Q: What does RPBE give for H at the symmetric Σ11 (113)[1-10] tilt GB in face-centered cubic Ir (1.17 solute atoms per nm²) (remark: the same calculation in r2SCAN missed its lab check)?
A: The segregation energy from its most stable site in bulk Ir (negative if bound) (most stable site) is -0.39 eV.